Computed values

HSE06 predicts that Al on Ga's site next to a vacancy of Ga in wurtzite GaN (space group P63mc) (charge 0, spin 3/2, about Cs symmetry, nucleus: Ga with 4 N at 1.93 to 1.95 Å, 1.93 Å from the atom with the most spin, mean of 2 alike) has a ⁶⁹Ga quadrupole coupling constant of -6.93 MHz, a quadrupole asymmetry parameter of 0.66, a spin density integrated over the atom's Voronoi cell of -0.003 electrons, a Ns↑ − Ns↓ in the atom's PAW sphere of -0.005 electrons, a spin-up minus spin-down p occupation in the atom's PAW sphere of -0.008 electrons and a d-orbital spin population in the atom's PAW sphere of 0.009 electrons.